Calculated properties

When a surface Co atom (bonded to H and 9 Co; level with the adsorbate-free surface's top heavy atom; one of 2 alike) beside the adsorbed product of the step GeH4 → GeH3* + H* on bare Co(0001) (coverage 1.19 per nm²) is calculated with PBEsol ΔSCF on r2SCAN+rVV10 geometries (remark: its lab check passed, but had no case like this; the product may have lower forms; about the mean of a spin-split line), the XPS chemical shift of Co 2p3/2 from the substrate component is -0.13 eV.